First-principles data

rev-vdW-DF2 run on reaction Hf(N(CH3)2)3(NH2)(Cp)* → Hf(HN(CH3)2)(N(CH3)2)2Cp(NH)* on Hf/N-terminated HfN(100) (remark: this method missed its lab check; a much lower path may exist) finished: activation barrier from the adsorbed reactant = 1.91 eV
RPBE//rev-vdW-DF2 run on the reaction MoO2Br2* → MoO2Br* + Br* on Si-terminated tetragonal MoSi2(112) precovered with 16.9 Si per nm², 1.24 nm² cell (remark: the surface itself rearranges; the layer rearranges into a lower form than its reference; the layer has a lower arrangement that the search missed; counts from the reactant's rearranged layer; the top may be too high, as its layer is in a higher form than the reactant's; the top lies below the separated reactants or products) finished: activation barrier from the adsorbed reactant = -0.05 eV
RPBE//rev-vdW-DF2 run on the reaction chd* → cyclo[CH2CHCHCHCHCH]* + H* on Ru(0001) precovered with 5.9 CH3 per nm², 1.02 nm² cell, chd: 1,3-cyclohexadiene (remark: the reactant is unbound in this method, so this means little) finished: activation barrier from the adsorbed reactant = 0.37 eV
rev-vdW-DF2 run on the reaction CH3C(CH2)NCCHN* → CH3C(CH)NCCHN* + H* on Co/Si-terminated CoSi2(110) (remark: this method missed its lab check) finished: activation barrier from the adsorbed reactant = 0.33 eV
optB88-vdW//rev-vdW-DF2 run on cleavage of adsorbed SiHOC(CF3)(CHC(CF3)(O)) into surface-bound hexafluoroacetylacetonate and SiH on the (100) face of rhodium, hfac: hexafluoroacetylacetonate (remark: the same calculation in rev-vdW-DF2 missed its lab check) finished: activation barrier from the adsorbed reactant = 0.28 eV
RPBE//rev-vdW-DF2 run on adsorbed CHCCHC → adsorbed CCHCC + adsorbed H on θ-CuAl2(101) with Al/Cu termination finished: activation barrier from the adsorbed reactant = 1.60 eV
RPBE//rev-vdW-DF2 run on the reaction CH3OH* → CH3* + OH* on Ir(111) precovered with 2.5 Me-amd per nm², 1.61 nm² cell, Me-amd: N,N'-dimethylacetamidinate (remark: a lower path, on which other bonds change too, may exist) finished: activation barrier from the adsorbed reactant = 2.48 eV, reverse activation barrier from the separately adsorbed products = 2.10 eV, energy of the transition state relative to the gas-phase reactant = 2.29 eV
r²SCAN+rVV10//rev-vdW-DF2 run on AlI* → Al* + I* bond scission on Al/Co-terminated CoAl (110) pre-covered with 5.5 P nm⁻², A = 0.91 nm² (remark: the same calculation in rev-vdW-DF2 missed its lab check on clean surfaces' barriers; the energy of spin polarization is rev-vdW-DF2's; the program warned about an electronic state; the slab's lower magnetic state isn't used) finished: activation barrier from the adsorbed reactant = 1.20 eV
r²SCAN+rVV10//rev-vdW-DF2 run on the reaction AlCpI2* → AlI2* + (Cp)* on Al/Cu-terminated η2-CuAl(001) (axes b < c < a) (remark: the same calculation in rev-vdW-DF2 missed its lab check; an adsorbate's ring lies on the surface, and has nearly left its metal) finished: activation barrier from the adsorbed reactant = 0.90 eV
RPBE//rev-vdW-DF2 run on CH3CH2O* dissociation to CH3CHO* + H* at the (111) surface of platinum (remark: the top lies below the separated reactants or products) finished: activation barrier from the adsorbed reactant = -0.03 eV
RPBE//rev-vdW-DF2 run on reaction Co(iPr-amd)2* → Co(CH3CH(CH2)NC(CH3)NCH(CH3)CH3)(iPr-amd)* + H* on Co/Si-terminated CoSi(100) precovered with 0.6 iPr-amd per nm², 1.56 nm² cell, iPr-amd: N,N'-diisopropylacetamidinate (remark: an adsorbed state may be short-lived; the barrier may be far too high, as the path may not begin at the reactant's lowest pose; may be bound too weakly, as this method favours another spin; the reactant is unbound in this method, so this means little) finished: activation barrier from the adsorbed reactant = 1.95 eV
RPBE//rev-vdW-DF2 run on TiBr4(ads) → TiBr3(ads) + Br(ads) on C54 TiSi2(111) (Si termination, CH3 precoverage 8.8 nm⁻²), A = 1.36 nm² (remark: the surface itself rearranges; the layer rearranges into a higher form than its reference, and a lower one may exist; may include a further rebuilding of the surface; the reactant is unbound in this method, so this means little) finished: activation barrier from the adsorbed reactant = 2.38 eV